## Mo2SeTe3 (C2/m), sheet, 2 layers
vdW-DF-C09 results
energy of cleavage: 0.42 J m⁻²